When Zr5Te4 (space group I4/m) (+0.8% biaxial strain in the (001) plane) is calculated with OFR2, the density of states within about 0.2 eV of the Fermi level is 0.648 states/eV per atom.

We ran HSE06+D3 on La2PbI2 (space group R-3m) (+1% biaxial strain in the (001) plane, other dimensions held) and found that its calculated band gap is 0.71 eV.

We ran PET-OMat-S (machine-learned potential) on Pt2Ca3Sr2 (space group C2/m) (remark: without LO-TO splitting) and found that its highest zone-center phonon is 205 cm-1.

When Cd5BeS2Te4 (space group P3m1) is calculated with DFT (PBEsol), the formation energy is -0.41 eV/atom.

We ran GLLB-SC on caesium lead chloride (space group Pm-3m) (on the lattice of CsPbBr3) and found that its electron effective mass is 0.38 m_e.

When Mg2Ge2Se3Te3 (space group Cm) is calculated with r2SCAN+rVV10, the calculated band gap is 0.00 eV.

When NiAs-type magnesium telluride (space group P6_3/mmc) is calculated with r2SCAN meta-GGA, the electron effective mass is 0.29 m_e.

We ran HSE06 hybrid DFT on ScAl2BN4 (space group P2/m) and found that its density is 3.962 g/cm³, its mean distance to the nearest neighbour is 1.895 Å, its lattice constant a is 5.184 Å, its lattice constant b is 2.770 Å, its lattice constant c is 5.294 Å and its β of the conventional cell is 113.9 °.

When CoIr2W (space group Ama2) is calculated with DFT (PBEsol), the volume is 13.4 Å³/atom.

We ran r2SCAN+D3(BJ) on C7H7ClO4 (space group P-1) (remark: doubtful) and found that its hole mass (harmonic mean over directions) is 5.104 m_e.

We ran SCAN on Ni2ZnBr6 (space group P-31m) (on the lattice of CdNi2Br6) (remark: doubtful) and found that its hole mass (harmonic mean over directions) is 1.120 m_e.

We ran HSE06+D3(BJ) on Ta2Sn2SSe7 (space group P3m1) and found that its density of states within about 0.4 eV of the Fermi level is 0.263 states/eV per atom.